At the transition-state theory with Eckart tunneling on PW6B95-D3(BJ)//ωB97X-D3(BJ) level, the gas-phase protolysis TaH3Cp2 + CH3SH → TaH3(CH3S)Cp + CpH (remark: the same calculation in ωB97M-V missed its lab check on rates; part of the path wasn't followed, so the barrier may be higher) shows a log10 of the rate constant in cm³ molecule⁻¹ s⁻¹ (100 °C, high-pressure limit) of -37.8, a log10 of the rate constant in cm³ molecule⁻¹ s⁻¹ (200 °C, high-pressure limit) of -32.9, a log10 of the rate constant in cm³ molecule⁻¹ s⁻¹ (300 °C, high-pressure limit) of -29.6 and a log10 of the rate constant in cm³ molecule⁻¹ s⁻¹ (400 °C, high-pressure limit) of -27.2.
At the transition-state theory with Eckart tunneling on ωB97M-V//ωB97X-D3(BJ) (ωB97X-V for some structures) level, the gas-phase protolysis Ni(acac)2 + HI → Ni(acac)I + Hacac (Hacac: acetylacetone (enol), acac: acetylacetonate) (remark: this method missed its lab check on rates; a ground state's spin is unsure; overstated, as the saddle lies below the reactants) shows a log10 of the rate constant in cm³ molecule⁻¹ s⁻¹ (100 °C, high-pressure limit) of -12.1, a log10 of the rate constant in cm³ molecule⁻¹ s⁻¹ (200 °C, high-pressure limit) of -12.3, a log10 of the rate constant in cm³ molecule⁻¹ s⁻¹ (300 °C, high-pressure limit) of -12.4 and a log10 of the rate constant in cm³ molecule⁻¹ s⁻¹ (400 °C, high-pressure limit) of -12.5.
According to transition-state theory with Eckart tunneling on ωB97M-V//ωB97X-D3(BJ), the gas-phase reaction Mo(MeCp)(CO)(NO) + Si(NH2)(OSiH3)3 → MoH(NHSi(OSiH3)3)(MeCp)(CO)(NO) (second reactant: a molecular model of an amino group on oxide; surface modeled: silicon oxynitride) (remark: not checked against measurements; overstated, as the saddle lies below the reactants; the pair may be trapped as a complex) has a log10 of the rate constant in cm³ molecule⁻¹ s⁻¹ (100 °C, high-pressure limit) of -16.3, a log10 of the rate constant in cm³ molecule⁻¹ s⁻¹ (200 °C, high-pressure limit) of -16.6, a log10 of the rate constant in cm³ molecule⁻¹ s⁻¹ (300 °C, high-pressure limit) of -16.8 and a log10 of the rate constant in cm³ molecule⁻¹ s⁻¹ (400 °C, high-pressure limit) of -16.9.
According to transition-state theory with Eckart tunneling on PBE0-D3(BJ)//ωB97X-D3(BJ), the gas-phase protolysis SiH(CH3)3 + CH3SH → SiH(CH3)2(SCH3) + CH4 (remark: the same calculation in ωB97M-V missed its lab check on rates) has a log10 of the rate constant in cm³ molecule⁻¹ s⁻¹ (100 °C, high-pressure limit) of -41.8, a log10 of the rate constant in cm³ molecule⁻¹ s⁻¹ (200 °C, high-pressure limit) of -36.1, a log10 of the rate constant in cm³ molecule⁻¹ s⁻¹ (300 °C, high-pressure limit) of -32.2 and a log10 of the rate constant in cm³ molecule⁻¹ s⁻¹ (400 °C, high-pressure limit) of -29.5.
According to transition-state theory with Eckart tunneling on CCSD(T)//ωB97X-D3(BJ), the gas-phase reaction Zr(CH3O)2Cl2 + CH3OH → Zr(CH3O)3Cl + HCl (remark: the same calculation in ωB97M-V missed its lab check on rates; its basis overbinds saddles with such heavy atoms, so the barrier is probably too low) has a log10 of the rate constant in cm³ molecule⁻¹ s⁻¹ (100 °C, high-pressure limit) of -16.1, a log10 of the rate constant in cm³ molecule⁻¹ s⁻¹ (200 °C, high-pressure limit) of -15.8, a log10 of the rate constant in cm³ molecule⁻¹ s⁻¹ (300 °C, high-pressure limit) of -15.5 and a log10 of the rate constant in cm³ molecule⁻¹ s⁻¹ (400 °C, high-pressure limit) of -15.4.
At the transition-state theory with Eckart tunneling on PBE0-D3(BJ)//ωB97X-D3(BJ) level, the abstraction reaction H + Cu(Me-amd) → H2 + Cu(CH3NC(CH2)NCH3) (gas phase) (Me-amd: N,N'-dimethylacetamidinate) (remark: not checked against measurements) shows a log10 of the rate constant in cm³ molecule⁻¹ s⁻¹ (100 °C, high-pressure limit) of -13.4, a log10 of the rate constant in cm³ molecule⁻¹ s⁻¹ (200 °C, high-pressure limit) of -12.9, a log10 of the rate constant in cm³ molecule⁻¹ s⁻¹ (300 °C, high-pressure limit) of -12.6 and a log10 of the rate constant in cm³ molecule⁻¹ s⁻¹ (400 °C, high-pressure limit) of -12.3.
At the transition-state theory with Eckart tunneling on PW6B95-D3(BJ)//ωB97X-D3(BJ) level, the gas-phase reaction HfCpCl3 + SiCl(OSiH3)3 → HfCl4 + Si(OSiH3)3(cyclo[CHCHCHCHCH]) (second reactant: a molecular model of a chloride; surface modeled: silica) (remark: not checked against measurements) shows a log10 of the rate constant in cm³ molecule⁻¹ s⁻¹ (100 °C, high-pressure limit) of -43.6, a log10 of the rate constant in cm³ molecule⁻¹ s⁻¹ (200 °C, high-pressure limit) of -38.1, a log10 of the rate constant in cm³ molecule⁻¹ s⁻¹ (300 °C, high-pressure limit) of -34.5 and a log10 of the rate constant in cm³ molecule⁻¹ s⁻¹ (400 °C, high-pressure limit) of -31.9.
At the transition-state theory with Eckart tunneling on PBE0-D3(BJ)//ωB97X-D3(BJ) level, the gas-phase reaction HfCl3F + HCl → HfCl4 + HF (remark: the same calculation in ωB97M-V missed its lab check on rates) shows a log10 of the rate constant in cm³ molecule⁻¹ s⁻¹ (100 °C, high-pressure limit) of -15.8, a log10 of the rate constant in cm³ molecule⁻¹ s⁻¹ (200 °C, high-pressure limit) of -15.3, a log10 of the rate constant in cm³ molecule⁻¹ s⁻¹ (300 °C, high-pressure limit) of -14.9 and a log10 of the rate constant in cm³ molecule⁻¹ s⁻¹ (400 °C, high-pressure limit) of -14.6.
According to transition-state theory with Eckart tunneling on r2SCAN-D4//ωB97X-D3(BJ), the gas-phase reaction PtF5I + HI → PtF4I2 + HF (remark: the same calculation in ωB97M-V missed its lab check on rates; in ωB97M-V at 300 °C it's limited by collisions, so only an upper bound; a lower saddle may exist; one step's saddle wasn't found in DFT; overstated, as the saddle lies below the reactants; strong spin-orbit coupling is left out) has a log10 of the rate constant in cm³ molecule⁻¹ s⁻¹ (100 °C, high-pressure limit) of -9.7, a log10 of the rate constant in cm³ molecule⁻¹ s⁻¹ (200 °C, high-pressure limit) of -9.6, a log10 of the rate constant in cm³ molecule⁻¹ s⁻¹ (300 °C, high-pressure limit) of -9.6 and a log10 of the rate constant in cm³ molecule⁻¹ s⁻¹ (400 °C, high-pressure limit) of -9.5.
According to transition-state theory with Eckart tunneling on PBE0-D3(BJ)//ωB97X-D3(BJ), the gas-phase abstraction Rh(MeCp)(chd) + F → Rh(cyclo[C(CH2)CHCHCHCH])(chd) + HF (chd: 1,3-cyclohexadiene) (remark: not checked against measurements; in ωB97M-V at 300 °C it's limited by collisions, so only an upper bound; overstated, as the saddle lies below the reactants) has a log10 of the rate constant in cm³ molecule⁻¹ s⁻¹ (100 °C, high-pressure limit) of -9.3, a log10 of the rate constant in cm³ molecule⁻¹ s⁻¹ (200 °C, high-pressure limit) of -9.2, a log10 of the rate constant in cm³ molecule⁻¹ s⁻¹ (300 °C, high-pressure limit) of -9.2 and a log10 of the rate constant in cm³ molecule⁻¹ s⁻¹ (400 °C, high-pressure limit) of -9.2.
According to transition-state theory with Eckart tunneling on PBE0-D3(BJ)//ωB97X-D3(BJ), the bimolecular gas-phase exchange WBr5 + SiH2Cl2 → WHBr4 + SiHBrCl2 (remark: not checked against measurements; strong spin-orbit coupling is left out) has a log10 of the rate constant in cm³ molecule⁻¹ s⁻¹ (100 °C, high-pressure limit) of -21.9, a log10 of the rate constant in cm³ molecule⁻¹ s⁻¹ (200 °C, high-pressure limit) of -20.6, a log10 of the rate constant in cm³ molecule⁻¹ s⁻¹ (300 °C, high-pressure limit) of -19.8 and a log10 of the rate constant in cm³ molecule⁻¹ s⁻¹ (400 °C, high-pressure limit) of -19.2.
At the transition-state theory with Eckart tunneling on PW6B95-D3(BJ)//ωB97X-D3(BJ) level, the gas-phase reaction HfCpCl3 + cyclo[OSiH2OSiH2OSiH2] → Hf(OSiH2OSiH2OSiH2(cyclo[CHCHCHCHCH]))Cl3 (second reactant: a molecular model of a siloxane ring of three Si; surface modeled: silica) (remark: not checked against measurements; another of the model's groups binds in the highest saddle, which may lie too low) shows a log10 of the rate constant in cm³ molecule⁻¹ s⁻¹ (100 °C, high-pressure limit) of -36.0, a log10 of the rate constant in cm³ molecule⁻¹ s⁻¹ (200 °C, high-pressure limit) of -31.9, a log10 of the rate constant in cm³ molecule⁻¹ s⁻¹ (300 °C, high-pressure limit) of -29.1 and a log10 of the rate constant in cm³ molecule⁻¹ s⁻¹ (400 °C, high-pressure limit) of -27.1.